Calculated properties

* monoclinic KBiO2 (#15): an optimally tuned hybrid (PBE-based) tuned share of exact exchange at short range 21.2 %, spread of the Wannier function that it's tuned on 1.14 Å²
* trigonal InGeSe3 (#162): an optimally tuned hybrid (PBE-based) tuned share of exact exchange at short range 25.9 %, spread of the Wannier function that it's tuned on 5.83 Å²
* hexagonal Sr3SnO (#194): an optimally tuned hybrid (PBE-based) tuned share of exact exchange at short range 20.6 %, spread of the Wannier function that it's tuned on 5.68 Å²
* tetragonal ZnGa2GeN4 (#121): an optimally tuned hybrid (PBE-based) tuned share of exact exchange at short range 21.1 %, spread of the Wannier function that it's tuned on 1.60 Å²
* LiNbO3-type lithium tantalate: an optimally tuned hybrid (PBE-based) tuned share of exact exchange at short range 25.7 %, spread of the Wannier function that it's tuned on 1.07 Å²
* Ag4TeO5 (C2/c): an optimally tuned hybrid (PBE-based) tuned share of exact exchange at short range 41.0 %, spread of the Wannier function that it's tuned on 0.71 Å²
* W3TeS5 (Pm): an optimally tuned hybrid (PBE-based) tuned share of exact exchange at short range 4.9 %, spread of the Wannier function that it's tuned on 4.21 Å²
* rock-salt SrO (Fm-3m): an optimally tuned hybrid (PBE-based) tuned share of exact exchange at short range 26.6 %, spread of the Wannier function that it's tuned on 1.37 Å²
* triclinic La12CuMg5Pt5TaO36 (#2): an optimally tuned hybrid (PBE-based) tuned share of exact exchange at short range 21.3 %, spread of the Wannier function that it's tuned on 4.47 Å²
* tetragonal Rb2K2OCl2 (#139): an optimally tuned hybrid (PBE-based) tuned share of exact exchange at short range 26.4 %, spread of the Wannier function that it's tuned on 1.42 Å²
* rhombohedral YScN2 (#166): an optimally tuned hybrid (PBE-based) tuned share of exact exchange at short range 14.9 %, spread of the Wannier function that it's tuned on 1.97 Å²